r²SCAN+rVV10 predicts that the etch step (*O)Si(OH)3 + H2O(g) + H2O(g) → *OH + H2O(g) + Si(OH)4(g) (H2O breaking the last Si-O back bond, with a second H2O as the proton's relay; once the site has reacted with 2 H2O) on α-quartz SiO2(10-10) with 7.6 vicinal silanols per 100 Å² (in-plane cell area of 1.31 nm²) (remark: this method missed its lab check on barriers; a better way to the gas may need less; a higher saddle may lie on the way; other bonds change too) has an overall reaction barrier, taken as the greatest climb from any state to a later one on the energy profile including desorption of 2.39 eV.
BEEF-vdW on rescaled rev-vdW-DF2 geometries predicts that hydrogen ingress at the (111) face of molybdenum (most weakly bound H adatom at a coverage of 9.7 atoms/nm² (5 per cell), the rest remaining adsorbed, from its most stable surface site to its most stable subsurface site within 2.15 Å of the surface) (remark: not checked against measurements) has an overall classical barrier height (ZPE excluded) of 1.20 eV.